WC run on Ga2Al2AsP3 (Pm, monoclinic) finished: ΔE_mix vs. Pmc21 GaAlAs2 and Pmc21 GaAlP2 = 4.115 meV/atom
r2SCAN+D3(BJ) run on Ga2Al2As3P (Pm, monoclinic) (remark: doubtful: it includes the strain energy of another functional's geometry) finished: ΔE_mix vs. Pmc21 GaAlAs2 and Pmc21 GaAlP2 = 4.847 meV/atom